First-principles data

| Formula | Method | V/N [Å^3/atom] |
|---|---|---|
| CTAS (Ca3Al3Si2TaO14) | MACE-MPA-0 (machine-learned potential) | 12 |